Computed values

At the DFT-PBEsol level, Ir₂Ti (space group C2/m) shows an average DOS within approximately ±0.4 eV of the Fermi level of 0.606 states/eV per atom, a modulus of rigidity (Hill average) of 160.9 GPa, a Hill-averaged Young's modulus of 407.9 GPa, a Poisson's ratio νH in the Hill approximation of 0.268, a polycrystalline longitudinal sound velocity of 5.510 km s⁻¹ and a polycrystalline shear wave velocity of 3.102 km s⁻¹.
At the rMS-RPBEl level, RhMo₃ (space group Pm-3n) shows an average DOS within approximately ±0.4 eV of the Fermi level of 1.155 states/eV per atom.
According to hybrid DFT (HSE06), WCrB₈ (space group P2/m) ((1,1) superlattice) has an average DOS within approximately ±0.4 eV of the Fermi level of 0.085 states/eV per atom.
According to DFT-PBEsol, InCdSr₄Si₂ (space group Pmm2) ((1,1) superlattice) has an average DOS within approximately ±0.4 eV of the Fermi level of 0.619 states/eV per atom.
According to HSE12, Al₂PtPdY₄ (space group Pmm2) ((1,1) superlattice) has an average DOS within approximately ±0.4 eV of the Fermi level of 0.612 states/eV per atom.
At the DFT (r2SCAN) level, AgLaPd2Al2 (space group P-3m1) shows an average DOS within approximately ±0.4 eV of the Fermi level of 0.535 states/eV per atom.
At the DFT (r2SCAN) level, MgCu2-type Al₂Sc shows an average DOS within approximately ±0.4 eV of the Fermi level of 0.519 states/eV per atom, a modulus of rigidity (Hill average) of 78.34 GPa, a Hill-averaged Young's modulus of 184.5 GPa, a second-order elastic constant C11 of 209.9 GPa, a second-order elastic constant C12 of 38.19 GPa and a second-order elastic constant C44 of 73.68 GPa.
At the DFT-PBEsol level, Pd4AgAuSn2 (space group P4/nmm) (2 + 2 superlattice) shows an average DOS within approximately ±0.4 eV of the Fermi level of 0.404 states/eV per atom.
According to DFT-PBEsol, RuNb₅Si₂ (space group P-4m2) has an average DOS within approximately ±0.4 eV of the Fermi level of 0.527 states/eV per atom, a modulus of rigidity (Hill average) of 112.3 GPa, a Hill-averaged Young's modulus of 286.9 GPa, a second-order elastic constant C11 of 376.0 GPa, a second-order elastic constant C12 of 124.9 GPa and a second-order elastic constant C13 of 124.5 GPa.
At the BEEF-vdW level, Ga₃BaSi (space group I4mm) shows an average DOS within approximately ±0.4 eV of the Fermi level of 0.272 states/eV per atom.
At the DFT-PBEsol level, CdO (space group Fm-3m) shows an average DOS within approximately ±0.4 eV of the Fermi level of 0.295 states/eV per atom.
According to DFT-PBEsol, U2CuNiP4 (space group P21/m) (2 + 2 superlattice) has an average DOS within approximately ±0.4 eV of the Fermi level of 1.318 states/eV per atom, a spin polarization P close to the Fermi level of 60.56 % and a maximum site-projected spin moment of 1.404 Bohr magnetons.
According to DFT (LDA), Ni₂Nb (space group Fd-3m) has an average DOS within approximately ±0.4 eV of the Fermi level of 1.431 states/eV per atom.
According to MS-PBEl, Ir₂NbTiSiGe (space group P3m1) ((1,1) superlattice) (remark: doubtful: the cells may differ in a second way, such as a distortion that only some of them made, so their differences needn't come from the stated change) has an average DOS within approximately ±0.4 eV of the Fermi level of 0.470 states/eV per atom.
At the DFT-PBEsol level, inverse Heusler CoFe₂Ge shows an average DOS within approximately ±0.4 eV of the Fermi level of 0.648 states/eV per atom, a spin polarization P close to the Fermi level of -3.07 % and a maximum site-projected spin moment of 2.620 Bohr magnetons.
At the DFT-PBEsol level, Pd6CuAuIn2 (space group P-1) (2 + 2 superlattice) shows an average DOS within approximately ±0.4 eV of the Fermi level of 0.435 states/eV per atom.